Computed values

G0W0@r2SCAN run on Li2PdAl (F-43m) finished: lifetime of electrons at 2 eV by G0W0 = 5.2 fs, inelastic mean free path of electrons at 2 eV by G0W0 = 5.7 nm, inelastic mean free path of electrons at 5 eV by G0W0 = 1.4 nm, lifetime of holes at 2 eV by G0W0 = 6.1 fs, inelastic mean free path of holes at 2 eV by G0W0 = 3.6 nm
r2SCAN run on (1 1 0)-oriented cubic Bi5Sr3O12 surface (No. 230) finished: surface energy = 0.1 J/m2
r2SCAN run on orthorhombic ZrLa2S5 (No. 62) finished: shear modulus = 40 GPa, Young's modulus = 102 GPa
Boltzmann equation in r2SCAN run on monoclinic ZrSrGe2O7 (No. 5), temperature: 300 finished: mean lattice thermal conductivity in r2SCAN at 300 K = 2.47 W/(m K), lattice thermal conductivity in its worst direction at 300 K by the Boltzmann equation in r2SCAN = 1.82 W/(m K), ratio of the best direction's lattice thermal conductivity to the worst's at 300 K by the Boltzmann equation in r2SCAN = 1.71, mean width of the phonons, as a share of their frequency, at 300 K by the Boltzmann equation in r2SCAN = 3.36 %, share of the lattice thermal conductivity that is tunnelling between modes at 300 K by the Boltzmann equation in r2SCAN = 15.85 %
Boltzmann equation in the hybrid HSE06 run on triclinic SnAgF6 (No. 2) (remark: without scattering by spins) finished: ratio of the lattice thermal conductivity in HSE06 at 300 K in the best direction to that in the worst = 2.47, lattice thermal conductivity in HSE06 at 300 K in the worst direction = 0.96 W/(m K), mean lattice thermal conductivity at 300 K by the Boltzmann equation in HSE06 = 1.73 W/(m K)
r2SCAN run on (1 3 1)-oriented monoclinic Ta5ZrC6 surface (No. 12) finished: work function = 3.4 eV
Meep, on r2SCAN run on tetragonal Ni2SmGe2 (No. 139), gap: HSE06 finished: mask's difference in best focus between two pitches = 6.5 nm, contrast of the mask's dense lines = 94.6 %
r2SCAN run on (11-24)-oriented hexagonal LaHS surface (No. 194) finished: surface energy = 1.0 J/m2
r2SCAN run on Fe8Al2Ge (C2/m), (112) surface finished: work function = 4.7 eV
Meep, on r2SCAN run on orthorhombic Pb4Au (No. 68) finished: wire grid's extinction ratio at 193 nm = 4.6 dB, wire grid's transmittance at 193 nm = 25 %
r2SCAN run on TaRu5 (P-62m) finished: bulk modulus = 307 GPa
r2SCAN run on tetragonal MoSrO4 finished: density = 4.69 g/cm³, energy above competing phases = -256 meV/atom, cohesive energy = 5.90 eV/atom [expt.: density 4.662 g/cm³ (scheelite)]
HSE06 run on rhombohedral GdH2Cl (No. 166) finished: calculated least direct gap = 2.87 eV, calculated band gap with spin-orbit coupling = 2.54 eV
HSE06 run on alpha-LiGaO2 (R-3m) finished: magnetic moment = 0.0 μB/atom
r2SCAN+rVV10 run on orthorhombic Cd2HgSe2S (No. 36) finished: lattice thermal conductivity along a at 300 K by the Boltzmann equation in r2SCAN = 0.93 W/(m K), lattice thermal conductivity along b at 300 K by the Boltzmann equation in r2SCAN = 0.83 W/(m K), lattice thermal conductivity along c at 300 K by the Boltzmann equation in r2SCAN = 1.07 W/(m K), free path beyond which half of the heat is carried at 300 K by the Boltzmann equation in r2SCAN = 16.8 nm, mean lattice thermal conductivity with one isotope of each element at 300 K by the Boltzmann equation in r2SCAN = 0.95 W/(m K), share of the heat-carrying phonons' scattering that is by four-phonon collisions at 300 K by the Boltzmann equation in r2SCAN = 37.0 %
r2SCAN+rVV10 run on tetragonal DySF (No. 129) finished: volume = 16 Å³/atom